DFT results

Q: What does DFT (PBEsol) give for Hf3NbTc2Ge3 (Amm2, No. 38)?
A: The magnetic moment is 0.00 μB per atom.

Q: What does rev-vdW-DF2 give for CsSnF3 (R3c)?
A: The magnetic moment is 0.00 μB per atom.

Q: What does r2SCAN meta-GGA give for CsAl2Ge3SiTe2 (Amm2, No. 38)?
A: The magnetic moment is 0.00 μB per atom.

Q: What does r2SCAN meta-GGA give for MgHfWO6 (P312, No. 149)?
A: The magnetic moment is 0.00 μB per atom.